Simulation summary

Compound & Symmetry & System & Method & Result \\
\hline
Mg3HgSe4 & P-43m & gap: HSE06, wavelength: 589, thickness: 500 & an independent-particle absorption spectrum (r2SCAN+rVV10, shifted to HSE06's gap) & calculated blueshift of the optical absorption onset from the electronic band gap 0.02 eV; real part of the complex refractive index at 589 nm 2.51; birefringence value (Δn) at λ = 589 nm 0.000 \\
Ba$_2$RhCu & P6$_3$/mmc & - & vdW-DF3-opt2 & ρ 5.41 g/cm³; energy relative to competing phases -52 meV atom⁻¹; density of states at the Fermi level 0.31 per eV per atom \\